r2SCAN, against HSE06's band edges gives a P substitutional on S (PS) in AuLuS2 [R-3m] a defect's donor level, below the conduction-band bottom of 2.29 eV, a defect's acceptor level, above the valence-band top of 0.92 eV, a defect's deepest level, from the nearer band edge of 0.92 eV, a peak energy of the acceptor's emission of 1.40 eV and a defect's classical barrier to capture of 1.23 eV. HSE predicts that Zn2MgO3 [P63mc] has an energy of formation of -1.93 eV per atom. r2SCAN+rVV10 gives NiBa2H4(111) [Pnma] (no spin) a surface energy of 0.81 J/m². r2SCAN+rVV10 predicts that AlZn2CuTe4 [I-42m] has a binding energy of a hydrogen-like donor of 16.9 meV, an orbital radius of a hydrogen-like donor of 41.4 Å and a static permittivity that screens a point charge of 10.3. r²SCAN gives TcNbBaO7 [R-3] a shear modulus of 24 GPa and a Young's modulus of 64 GPa. HSE06+D3 gives In4CuSbF20 [P-1] a volume of 14.7 Å³ per atom. r²SCAN predicts that the (411) surface of Ca5Pt3 [I4/mcm] has a surface energy of 0.72 J/m². r²SCAN predicts that LiCo2Ni [Immm] has an energy of formation of 0.08 eV per atom. r2SCAN+rVV10 predicts that CuThCsPo3(011) [Cmcm] has a surface energy of 0.40 J/m². the study of doping limits (r2SCAN+rVV10, against HSE06's band edges) gives NbKSe2 [P63/mmc] a p-type doping limit above the valence-band top of -2.65 eV and a n-type doping limit below the conduction-band bottom of 1.45 eV. r²SCAN predicts that scheelite NbLaO4 has an electronic permittivity of 4.33, a lowest optical vibration at Γ of 88 cm⁻¹ and a highest vibration at Γ, with the longitudinal shift of 822 cm⁻¹. r²SCAN predicts that TaZr5Sb3 [Immm] has a density of 8.35 g/cm³, an energy above competing phases of 29 meV/atom, a cohesive energy of 5.57 eV/atom and a states at Fermi level of 0.57 per eV per atom. r²SCAN predicts that Be2CaP2 [P-3m1] has a volume of 16.0 Å³ per atom. r²SCAN gives Hf7AsO16 [P1] an energy of formation of -3.45 eV per atom. r²SCAN gives BaCaAl4Si4O16 [P-1] a bulk modulus of 70 GPa. r2SCAN+rVV10 predicts that NiMnF8 [P2/c] has a net moment of 0.00 μB per atom.